Computed values

GeC, neutral C vacancy in a sheet, 32-atom cell, Ge-rich
functional: PET-OMat-S (machine-learned potential)
ΔE$_f$: 3.37 eV

WMo$_3$N$_4$ (space group P3m1, #156), O at the N position (O$_\text{N}$) (site 8 of 8), doped with 4.17% oxygen
functional: DFT-LDA
electronic DOS in a window of about ±0.4 eV centered on the Fermi energy: 0.414 states/eV per atom

In$_3$AlGaAs$_5$ (010) surface (space group Cm, #8), film thickness 4.2 Å
functional: PET-OMat-S+D3(BJ) (machine-learned potential)
surface energy: 0.62 J/m^2

ZrTi3O8 (space group Cm), neutral Ti vacancy (site 2 of 3), 36-atom cell, from the pure elements
functional: vdW-DF-C09
remark: doubtful: it includes the strain energy of another functional's geometry
ΔE$_f$: 15.73 eV

HfZrTi$_2$O$_8$ (space group C222, #21), neutral O-site vacancy (V$_\text{O}$) (next to 2 Ti and 1 Zr), cell size N$_{atoms}$ = 36
functional: WC
remark: doubtful: the moment doesn't fit the electron count, so bands are partly filled on this k-mesh
net spin magnetization integrated over the cell: 1.343 μ_B
largest local spin magnetic moment μ$_{spin}$: 0.322 μ_B

HfZrCN (11$\bar{2}$0) surface (space group P3m1, #156), film thickness 9.6 Å
functional: DFT (PBEsol)
electronic DOS in a window of about ±0.2 eV centered on the Fermi energy: 0.452 states/eV per atom

Ga$_2$PAs (11$\bar{2}$0) surface (space group P3m1, #156), film thickness 7.8 Å
functional: PET-MAD-S 1.6 (machine-learned potential)
surface energy: 0.67 J/m^2

cobalt (001) surface (space group Fd$\bar{3}$m, #227), film thickness 7.5 Å
functional: DFT (PBE)
electronic DOS in a window of about ±0.2 eV centered on the Fermi energy: 1.170 states/eV per atom
spin polarization near the Fermi level: -75.11 %
largest local spin magnetic moment μ$_{spin}$: 1.870 μ_B